Simulation summary

- V₂O₅ in P4/n: r2SCAN+D4 volumetric mass density 3.51 g/cm³; vs experiment: V2O5 (shcherbinaite, Pmmn): density = 3.36 g/cm³ (synthetic)
- TlAgMg₃Te₅ in P1: r2SCAN+rVV10 volumetric mass density 5.02 g/cm³, formation energy with respect to competing phases 57 meV per atom, cohesive energy Ec 2.99 eV atom⁻¹
- TlGeCl₃ in Pc: r2SCAN+rVV10 volumetric mass density 4.49 g/cm³, cohesive energy Ec 3.15 eV atom⁻¹
- In₄TeSe₃ in R3̄m: r2SCAN+rVV10 volumetric mass density 5.46 g/cm³, formation energy with respect to competing phases 11 meV per atom, cohesive energy Ec 3.24 eV atom⁻¹
- InN in R3m: r2SCAN+rVV10 volumetric mass density 6.91 g/cm³, formation energy with respect to competing phases -121 meV per atom, cohesive energy Ec 3.85 eV atom⁻¹; vs experiment: InN (P63mc): density = 6.81 g/cm³ (298 K), cohesive energy = 3.86 eV per atom (heats of formation)
- MnAl₃₁O₄₇F in P1: r²SCAN volumetric mass density 4.10 g/cm³, formation energy with respect to competing phases 121 meV per atom, cohesive energy Ec 6.28 eV atom⁻¹
- Sr₃Pd₄H₁₁ in Fmm2: r²SCAN volumetric mass density 5.54 g/cm³, formation energy with respect to competing phases 45 meV per atom, cohesive energy Ec 3.09 eV atom⁻¹, density of states at the Fermi energy 0.14 per eV per atom
- HfHg in P4/nmm: r²SCAN volumetric mass density 14.36 g/cm³, formation energy with respect to competing phases 44 meV per atom, cohesive energy Ec 3.49 eV atom⁻¹, density of states at the Fermi energy 0.62 per eV per atom
- LuNi4Sn in F-43m: r²SCAN volumetric mass density 10.56 g/cm³, formation energy with respect to competing phases 8 meV per atom, cohesive energy Ec 4.73 eV atom⁻¹, density of states at the Fermi energy 0.69 per eV per atom
- Cu₃VO₄ in C2/c: r²SCAN volumetric mass density 5.55 g/cm³, formation energy with respect to competing phases 29 meV per atom, cohesive energy Ec 4.83 eV atom⁻¹
- Co₂AlB₂ in Cmmm: r²SCAN volumetric mass density 6.25 g/cm³, formation energy with respect to competing phases 69 meV per atom, cohesive energy Ec 5.35 eV atom⁻¹, density of states at the Fermi energy 0.36 per eV per atom
- Na6Ti14N21 in P-3: r²SCAN volumetric mass density 4.10 g/cm³, formation energy with respect to competing phases 40 meV per atom, cohesive energy Ec 5.68 eV atom⁻¹, density of states at the Fermi energy 0.20 per eV per atom
- Pb3Zr2TiO12 in Pc: r2SCAN+rVV10 volumetric mass density 7.70 g/cm³, formation energy with respect to competing phases 32 meV per atom, cohesive energy Ec 5.67 eV atom⁻¹
- Mg2Ga3IrO8 in R-3m: r²SCAN volumetric mass density 6.44 g/cm³, cohesive energy Ec 5.09 eV atom⁻¹
- Na₉CaZr₂₄N₃₆ in P1̄: r²SCAN volumetric mass density 5.23 g/cm³, cohesive energy Ec 6.18 eV atom⁻¹, density of states at the Fermi energy 0.219 per eV per atom
- MgTaRuIr in F4̄3m: r²SCAN volumetric mass density 13.67 g/cm³, formation energy with respect to competing phases -70 meV per atom, cohesive energy Ec 6.41 eV atom⁻¹